[r2SCAN+rVV10] pristine Cu(110), Cl atom (bonded to 2 Cu of the surface) of the adsorbed product of the step MoO2Cl2 → MoO2Cl* + Cl*, coverage 0.93 × 10¹⁴ cm⁻² (remark: not fully relaxed in its magnetic state; the product may have lower forms): bond length Cl-Cu (to the surface) = 2.24 Å, height above the adsorbate-free surface's top heavy atom = 1.9 Å